Simulation summary

We ran LAK on r2SCAN geometries on a Zn atom (bonded to 4 O; 2.99 Å from the defect) at interstitial H (charge -1; as a hydroxyl; nearest metals Zn at 2.4 Å, Zn at 2.4 Å, Zn at 2.4 Å, Zn at 2.9 Å and Zn at 3.0 Å) in amorphous InGaZnO4 (remark: such values missed their lab check; a learned potential made the glass; metals trap two of the electrons, and in HSE06 such forms are almost never as stable as charge +1; includes a lasting rearrangement of the glass) and found that its C_Q(⁶⁷Zn) is 25.9 MHz.